| Compound | System | Method | Remark | Result |
|---|---|---|---|---|
| clean Si0.5Ge0.5(100)-p(2×2) surface with buckled dimers | recoil ejection of Ge from the surface, kick along the outward normal to the Ge atom, which has 1 Ge-Ge and 2 Ge-Si bonds to the surface and lies 0.01 Å below the highest atom, 1.22 nm² cell at 0 K | r2SCAN molecular dynamics | not checked against measurements | estimated residual outward kinetic energy of Ge after escape, for a recoil energy of 7.778 eV 0.18 eV; estimated residual outward kinetic energy of Ge after escape, for a recoil energy of 8.206 eV 0.80 eV |
| clean Ge(100)-p(2×2) with buckled dimers | recoil ejection of Ge from the surface, kick along the outward normal to the Ge atom, which has 3 Ge-Ge bonds to the surface and is outermost, 1.28 nm² cell at 0 K | r2SCAN molecular dynamics | not checked against measurements | estimated residual outward kinetic energy of Ge after escape, for a recoil energy of 6.674 eV 0.32 eV; estimated residual outward kinetic energy of Ge after escape, for a recoil energy of 6.944 eV 0.78 eV; estimated residual outward kinetic energy of Ge after escape, for a recoil energy of 7.516 eV 1.56 eV |